zinc blende gallium arsenide (space group F-43m, no. 216), complex formed by an arsenic vacancy and a gallium antisite on the arsenic site, charge 0, spin 1/2, about C1 symmetry, nucleus: As with 4 Ga at 2.45 to 2.47 Å, 4.21 Å from the atom with the most spin by HSE06 (remark: the isotropic part lacks core polarization; in a test radical the isotropic part was over 25% off the all-electron value) -> ⁷⁵As isotropic hyperfine coupling constant a_iso 26.5 MHz, axial hyperfine interaction parameter b for ⁷⁵As (where A∥ = a + 2b) 8.93 MHz